Q: What does r2SCAN+rVV10 give for an M-phase (P21/c) HfO$_2$ (-101) film with 8 layers of metal ions and vacuum on both sides (clean surface) (remark: not checked against measurements)?
A: The cation layer 1–2 spacing (surface layer = 1, avg. of both sides) is 1.788 angstrom, the cation layer 2–3 spacing (surface layer = 1, avg. of both sides) is 1.953 angstrom, the cation layer 3–4 spacing (surface layer = 1, avg. of both sides) is 1.984 angstrom and the cation layer 4–5 spacing (surface layer = 1, avg. of both sides) is 1.943 angstrom.